- CoNi2Si6 (P-3m1), Ge substituting for Si (next to 3 Co, 1 Ni and 6 Si), 1 in 24: DFT-PBE (remark: doubtful: it includes the strain energy of another functional's geometry) substitutional energy 0.76 eV
- rhombohedral graphite (C), O substitutional (O_C), 1 in 32: rev-vdW-DF2 substitutional energy 2.70 eV
- GeSb2S4 (R3m), I atom occupying a S lattice site (I_S) (site 2 of 4), 1 in 16: PET-OMAD-S (machine-learned potential) (remark: doubtful: it includes the strain energy of another functional's geometry) substitutional energy 0.27 eV
- HfWO5 (Pmma), Ta atom occupying a W lattice site (Ta_W), 1 in 4: DFT-PBE (remark: doubtful: it includes the strain energy of another functional's geometry) substitutional energy -1.20 eV
- Li2AuCd (Fm-3m), Ag atom occupying a Cd lattice site (Ag_Cd), 1 in 8: PET-MAD-S 1.6 (machine-learned potential) substitutional energy 0.18 eV
- SnGe2SeTe2 (P3m1), Cl atom occupying a Se lattice site (Cl_Se), 1 in 4: PET-OMat-S (machine-learned potential) substitutional energy -0.20 eV
- M-YTaO4 (C2/c), Sc substituting for Y, 1 in 4: PET-OMat-S (machine-learned potential) substitutional energy 1.02 eV
- WMoN2 (P3m1), Cl atom occupying a N lattice site (Cl_N) (site 3 of 4), 1 in 16: DFT-PBE (remark: doubtful: it includes the strain energy of another functional's geometry) substitutional energy 4.56 eV
- Mg2Zr3O8 (P63mc), La substituting for Zr, 1 in 6: DFT-PBE substitutional energy 3.41 eV
- LaRu2Al2B (P4/mmm), Mn atom occupying a Ru lattice site (Mn_Ru), 1 in 8: MACE-MPA-0 (machine-learned potential) substitutional energy 0.80 eV
- LiC (Immm), Mg substituting for Li, 1 in 16: DFT-PBEsol substitutional energy 0.96 eV
- Ta2AsP (Imm2), Se atom occupying a P lattice site (Se_P), 1 in 9: DFT-PBE substitutional energy 1.03 eV
- HfTaSe3Te (Pm), Cl atom occupying a Se lattice site (Cl_Se) (site 4 of 6), 1 in 12: rev-vdW-DF2 (remark: doubtful: it includes the strain energy of another functional's geometry) substitutional energy -0.22 eV
- Li2TaNbO6 (R3), Zr atom occupying a Ta lattice site (Zr_Ta), 1 in 4: WC (remark: doubtful: it includes the strain energy of another functional's geometry) substitutional energy 1.61 eV
- Bi2Sb2As2Se2Te7, P substituting for Se (6-fold site) in a sheet, 1 in 4: DFT-PBEsol (remark: doubtful: it includes the strain energy of another functional's geometry) substitutional energy 1.39 eV
- SnSi2N4 (P21/m), Sb atom occupying a Si lattice site (Sb_Si) (site 2 of 2), 1 in 8: SCAN (remark: doubtful: it includes the strain energy of another functional's geometry) substitutional energy 6.19 eV
- In2Ga2AlAs5 (Cm), Pb atom occupying an In lattice site (Pb_In) (site 1 of 2), 1 in 6: PBE+D3(BJ) (remark: doubtful: it includes the strain energy of another functional's geometry) substitutional energy 1.21 eV
- 6H-ZnS (P63mc), Li atom occupying a Zn lattice site (Li_Zn) (site 2 of 3), 1 in 18: DFT-PBEsol substitutional energy 0.52 eV
- Ge7Si5 (P1), Sb atom occupying a Ge lattice site (Sb_Ge) (next to 3 Ge and 1 Si), 1 in 21: DFT (LDA) (remark: doubtful: it includes the strain energy of another functional's geometry) substitutional energy 0.97 eV
- LiZnP (F-43m), Mg atom occupying a Li lattice site (Mg_Li), 1 in 16: PET-OMat-S (machine-learned potential) substitutional energy 0.82 eV
- Ga3AlAs4 (Amm2), Ge atom occupying an Al lattice site (Ge_Al), 1 in 4: MACE-MPA-0 (machine-learned potential) substitutional energy 1.27 eV
- ZnGa2Se4 (I-4), In atom occupying a Zn lattice site (In_Zn), under +3% of biaxial strain in the (001) plane, 1 in 5: MACE-MPA-0 (machine-learned potential) substitutional energy 0.26 eV
- Sn5Ge (P1), Sb atom occupying a Sn lattice site (Sb_Sn) (site 8 of 10), 1 in 20: PBEsol+D3(BJ) (remark: doubtful: it includes the strain energy of another functional's geometry) substitutional energy 0.39 eV
- In2Ga4PSb5 (Pm), Te substituting for Sb (site 2 of 5), 1 in 10: PET-MAD-S 1.6 (machine-learned potential) substitutional energy -0.16 eV